First-principles data

AlTi2N in No. 194, Au-for-N substitution; PBEsol on r2SCAN geometries (remark: not checked against measurements); solution energy of Au relative to bulk Au and N₂: 9.19 eV
titanium nitride in Fm3̄m, No. 225, V_N–C complex, 6-fold Ti-coordinated C, relative to the defect-free host, chemical potentials of diamond and pure N; PBEsol on rescaled r2SCAN geometries (remark: not checked against measurements); dissolution energy neglecting zero-point vibrations: 1.83 eV
amorphous SnO2, one Ar atom, at one cell's lowest site, centred 2.06 Å from the nearest atom of the undisturbed glass, closest contact Ar to O 2.70 Å; PBE0-D3(BJ) on r2SCAN+rVV10 geometries (remark: not checked against measurements; a learned potential made the glass; bonds of the glass change); insertion energy (from the gas phase, negative when bound): 1.70 eV
amorphous Ta₄₀W₃₅Si₂₅ with one added K atom, atom relaxed after insertion at the largest voids, unweighted mean over sites; RPBE on r2SCAN geometries (remark: not checked against measurements; a learned potential made the glass); E_sol vs. bulk K: 6.11 eV
WN in Pm-3m, Br trapped at a vacancy of W, Br next to 3 W and 7 N, host N displaced off the lattice sites, including the vacancy's formation, Br taken from Br2 gas, removed W referred to the pure element; PBEsol on rescaled r2SCAN geometries (remark: not checked against measurements); dissolution energy neglecting zero-point vibrations: 4.92 eV; ZPE-corrected solution energy (ZPE from r2SCAN): 4.95 eV
Nb₄N₃ in I4/mmm, No. 139, Cdᵢ; PBEsol on r2SCAN geometries (remark: not checked against measurements); E_sol(Cd) vs. bulk Cd: 6.76 eV
rhodium silicide in Pnma, No. 62, V_Rh–P complex, P coordinated by 5 Rh and 3 Si, one Si displaced from its site onto the Rh sublattice, vacancy formation energy included, P from PH₃ with H₂ as by-product, removed Rh referenced to elemental Rh; r2SCAN+rVV10 on rescaled r2SCAN geometries (remark: not checked against measurements); dissolution energy neglecting zero-point vibrations: 2.94 eV; ZPE-corrected solution energy (ZPE from r2SCAN): 2.76 eV
an extra Ir atom in organosilicate glass (SiCOH) with one methyl group to each Si, charge -1, Fermi level at mid-gap, mean over cells' lowest sites; PBEsol on r2SCAN geometries (remark: not checked against measurements; the glass is a bond-switching model); E_sol vs. bulk Ir: 4.69 eV; insertion energy relative to an isolated Ir atom: -3.68 eV
an extra Ni atom in fluorosilicate glass (SiOF) with 7% F, charge -1, Fermi level at mid-gap, mean over cells' lowest sites; HSE06 on r2SCAN geometries (remark: not checked against measurements; the glass is a bond-switching model); insertion energy relative to an isolated Ni atom: 1.08 eV
hafnium nitride in Fm3̄m, No. 225, V_Hf–Cl complex, Cl coordinated by 6 N and 4 Hf, vacancy formation energy included, Cl from HCl releasing H₂, removed Hf referenced to elemental Hf; PBEsol on rescaled r2SCAN geometries (remark: not checked against measurements); dissolution energy neglecting zero-point vibrations: 6.53 eV; ZPE-corrected solution energy (ZPE from r2SCAN): 6.53 eV
zirconium disilicide in Cmcm, No. 63, Nb_Si, energetically preferred site among the inequivalent ones; optB86b-vdW on r2SCAN geometries (remark: not checked against measurements); dissolution energy of Nb with elemental bulk Nb and Si as reference states: 1.47 eV
TaN in P-62m, Ge on Ta's site, the lowest of the inequivalent sites, rich limits set by the pure elements or spontaneous vacancies, ignoring other compounds; PBEsol on r2SCAN geometries (remark: not checked against measurements; may not be converged with the cell's size); solution energy of Ge under Ta-rich conditions, relative to bulk Ge: 3.36 eV; solution energy of Ge under N-rich conditions, relative to bulk Ge: 0.67 eV
amorphous Sc2O3, one Kr atom, at one cell's lowest site, centred 1.01 Å from the nearest atom of the undisturbed glass, closest contact Kr to Sc 2.71 Å; rev-vdW-DF2 on r2SCAN+rVV10 geometries (remark: not checked against measurements; a learned potential made the glass; bonds of the glass change); insertion energy (from the gas phase, negative when bound): 3.00 eV
molybdenum phosphide in P6̄m2, No. 187, Bi_P; r2SCAN meta-GGA (remark: not checked against measurements); dissolution energy of Bi with elemental bulk Bi and P as reference states: 4.70 eV
an extra Co atom in amorphous HfAl2O5, charge -1, Fermi level at mid-gap, mean over cells' lowest sites; r2SCAN+rVV10 on r2SCAN geometries (remark: not checked against measurements; a learned potential made the glass; the glass settled further in some cells); E_sol vs. bulk Co: 3.96 eV; insertion energy relative to an isolated Co atom: -0.93 eV
TiSi2 in Cmcm, Sb on Si's site, the lowest of the inequivalent sites, rich limits set by the pure elements or spontaneous vacancies, ignoring other compounds; r2SCAN meta-GGA (remark: not checked against measurements); solution energy of Sb under Ti-rich conditions, relative to bulk Sb: 0.94 eV; solution energy of Sb under Si-rich conditions, relative to bulk Sb: 1.65 eV
amorphous Al₃O₃N with one added Mo atom, q = +3 e, Fermi level in mid-gap, arithmetic mean over the global-minimum sites of the cells; r2SCAN meta-GGA (remark: not checked against measurements; a learned potential made the glass; the glass settled further in some cells); E_sol vs. bulk Mo: 4.35 eV; insertion energy relative to an isolated Mo atom: -1.27 eV
amorphous Nb₂O₅ with one added Ni atom, q = +2 e, Fermi level in mid-gap, arithmetic mean over the global-minimum sites of the cells; DD-PBE0 on r2SCAN geometries (remark: not checked against measurements; a learned potential made the glass); insertion energy relative to an isolated Ni atom: -5.78 eV
Ti₂CN in I4₁/amd, No. 141, Mnᵢ, ordered alloy; r2SCAN meta-GGA (remark: not checked against measurements); E_sol(Mn) vs. bulk Mn: 6.83 eV
Ta4N3 in I4/mmm, interstitial C, most stable site, C next to 6 Ta, C taken from CH4 with release of H2; r2SCAN meta-GGA (remark: not checked against measurements); dissolution energy neglecting zero-point vibrations: 0.95 eV; solution energy E_sol including zero-point energy: 0.40 eV
amorphous Sc₂O₃ with one added Mo atom, q = +3 e, Fermi level in mid-gap, arithmetic mean over the global-minimum sites of the cells; HSE06 on r2SCAN geometries (remark: not checked against measurements; a learned potential made the glass); insertion energy relative to an isolated Mo atom: -6.13 eV
CoSi2 in Fm-3m, Cd on Si's site, rich limits set by the pure elements or spontaneous vacancies, ignoring other compounds; PBEsol on r2SCAN geometries (remark: not checked against measurements); solution energy of Cd under Co-rich conditions, relative to bulk Cd: 1.81 eV; solution energy of Cd under Si-rich conditions, relative to bulk Cd: 2.67 eV
tungsten carbide in P6̄m2, No. 187, Ptᵢ; optB86b-vdW on r2SCAN geometries (remark: not checked against measurements; it pushes an atom of C off its site); E_sol(Pt) vs. bulk Pt: 11.67 eV
AlMo3 in No. 223, Bi-for-Al substitution; RPBE on r2SCAN geometries (remark: not checked against measurements); dissolution energy of Bi with elemental bulk Bi and Al as reference states: 2.95 eV